Calculated properties

Task: estimate the r²SCAN result for CdMgZn2O4 (Amm2) (remark: doubtful: it includes the strain energy of another functional's geometry).
Answer: energy of mixing from CdZn3O4 and CdMg3O4 in the Amm2 structure -3.019 meV/atom